DFT results

Al₂Si₂SO₅ (Cm) by PBEsol => shear modulus (Hill average) 76.20 GPa, Young's modulus (Hill average) 192.3 GPa, highest zone-centre vibration of the computed cell 871.3 cm⁻¹, energy of mixing from AlSiO3 and AlSiS3 in the P-31m structure 63.94 meV/atom, Poisson's ratio (Hill average) 0.262, longitudinal speed of sound in a polycrystal 8.688 km/s
AlB2-type NbB2 (P6/mmm), Ba substituting for Nb, 1 in 8 by r2SCAN => substitution energy 7.6 eV